When the reaction MoO2Br2 → MoO2Br* + Br* on pristine cubic TaN(100), distorted (1.54 nm² of surface per supercell) is calculated with r2SCAN+rVV10 (remark: this method missed its lab check on barriers; a structure isn't fully relaxed; other bonds change too; the ideal slab's distortion is peculiar to this cell), the activation barrier (from the adsorbed state) is 0.57 eV and the transition-state energy (relative to the separated reactants) is -6.18 eV. When the reaction O-H* + Hf(OiPr)4 → O-Hf(OiPr)3* + iPrOH (Hf(OiPr)4 = tetraisopropoxohafnium) on TiN(111) capped by 1 ML O in the next-layer N positions, with one in three O bearing H (1.62 nm² of surface per supercell) is calculated with rev-vdW-DF2//r2SCAN+rVV10 (remark: r2SCAN+rVV10 missed its lab check on barriers; a lower path may exist), the activation barrier (from the adsorbed state) is 0.11 eV and the transition-state energy (relative to the separated reactants) is -2.41 eV. When the reaction Si-H* + Ru(dmbd)(CO)3 → Si-Ru(CO)3(dmbd·H)* (Ru(dmbd)(CO)3 = tricarbonyl(2,3-dimethylbutadiene)ruthenium) on (0001)-oriented β-Si3N4 surface exposing 6.0 Si-H sites/nm² and 6.0 NH sites/nm² (1.50 nm² of surface per supercell) is calculated with HSE06-D3(BJ)//r2SCAN+rVV10 (remark: r2SCAN+rVV10 missed its lab check on barriers), the activation barrier (from the adsorbed state) is 1.86 eV and the transition-state energy (relative to the separated reactants) is 1.13 eV. We ran rev-vdW-DF2//r2SCAN+rVV10 on the reaction Cl* + Hf(MeCp)2Me(OMe) → OMe* + Hf(MeCp)2MeCl (Hf(MeCp)2Me(OMe) = methoxo(methyl)bis(methylcyclopentadienyl)hafnium) on HfO2(-111) (monoclinic, chlorinated, terminal Cl 2.3/nm², bridging Cl 6.9/nm²) (1.31 nm² of surface per supercell) (remark: r2SCAN+rVV10 missed its lab check on barriers; includes the strain of a crowded layer) and found that its activation barrier (from the adsorbed state) is 1.83 eV and its transition-state energy (relative to the separated reactants) is 1.16 eV. We ran r2SCAN+rVV10 on the reaction Si-H* + RuCp2 → Si-Ru(C5H5)* + CpH (RuCp2 = bis(cyclopentadienyl)ruthenium) on Si(110) covered by a monolayer of hydrogen (one atom bound to each uppermost Si) (1.25 nm² of surface per supercell) (remark: this method missed its lab check on barriers) and found that its activation barrier (from the adsorbed state) is 2.37 eV and its transition-state energy (relative to the separated reactants) is 1.95 eV. When the reaction Mo(CO)2(NO)* + H2 → Mo(CO)(NO)(H2)* + CO on amorphous WO3 with 4.1 OH per nm² (a model of tungsten's native oxide), carrying the product of O-H* + Mo(MeCp)(CO)2(NO) → O-Mo(CO)2(NO)* + MeCpH (1.46 nm² of surface per supercell) is calculated with optB88-vdW//r2SCAN+rVV10 (remark: not checked against measurements; an approximate top, which may be no true saddle; includes a rearrangement of the surface; one patch of a glass that a learned potential made; the precursor's own reaction is doubtful), the activation barrier (from the adsorbed state) is 1.46 eV. When the reaction Ta(NtBu)(NMe2)3 → C10H26N4Ta* + H* (by C-H scission; Ta(NtBu)(NMe2)3 = (tert-butylimido)tris(dimethylamido)tantalum) on clean (111) surface of copper (1.48 nm² of surface per supercell) is calculated with RPBE//r2SCAN+rVV10 (remark: r2SCAN+rVV10 missed its lab check on barriers), the activation barrier (from the adsorbed state) is 0.82 eV and the transition-state energy (relative to the separated reactants) is 2.36 eV. We ran HSE06-D3(BJ)//r2SCAN+rVV10 on the reaction BuPO3H2* → BuPO3H2 at a full inhibitor layer of butylphosphonic acid (bound by BuPO3H2 + OH* → PC4H10O3* + H2O; 3.4 per nm²) on Mo native oxide, modeled as a-MoO3 with 4.1 OH/nm² (1.46 nm² of surface per supercell) (remark: r2SCAN+rVV10 missed its lab check on layers' densities and losses; from a constrained structure, not a true saddle; one patch of a glass that a learned potential made) and found that its activation barrier is 1.06 eV. We ran optB88-vdW//r2SCAN+rVV10 on the reaction C5H14NSi* → CH2* + C4H12NSi* at a full inhibitor layer of (dimethylamino)trimethylsilane (bound by SiMe3(NMe2) → SiC5H14N* + ½ H2; 2.0 per nm²) on clean (111) surface of rhodium (0.99 nm² of surface per supercell) (remark: r2SCAN+rVV10 missed its lab check on layers' densities and losses; its electronic state is in doubt; r2SCAN+rVV10's magnetism here may be an artefact) and found that its activation barrier is 0.30 eV. When the reaction CoCp2 → C10H9Co* + H* (by C-H scission; CoCp2 = bis(cyclopentadienyl)cobalt) on clean (110) surface of molybdenum (1.12 nm² of surface per supercell) is calculated with rev-vdW-DF2//r2SCAN+rVV10 (remark: r2SCAN+rVV10 missed its lab check on barriers; crowded by its periodic images; the adsorbed molecule has a nearly broken bond), the activation barrier (from the adsorbed state) is 0.51 eV. When the reaction C5H7O2* + H2O → Hacac + OH* at a full inhibitor layer of acetylacetone (enol) (bound by Hacac → C5H7O2* + ½ H2; 2.7 per nm²) on clean (0001) surface of cobalt (1.47 nm² of surface per supercell) is calculated with RPBE//r2SCAN+rVV10 (remark: r2SCAN+rVV10 missed its lab check on layers' densities and losses; a higher saddle may lie on the way), the activation barrier (from the adsorbed state) is 1.12 eV and the transition-state energy (relative to the separated reactants) is 1.19 eV. When the reaction C8H10N* + H2O → PhNMe2 + OH* at a full inhibitor layer of N,N-dimethylaniline (bound by PhNMe2 → C8H10N* + ½ H2; 1.9 per nm²) on clean (0001) surface of ruthenium (1.57 nm² of surface per supercell) is calculated with r2SCAN+rVV10 (remark: this method missed its lab check on layers' densities and losses; a higher saddle may lie on the way), the activation barrier (from the adsorbed state) is 0.98 eV and the transition-state energy (relative to the separated reactants) is 0.51 eV.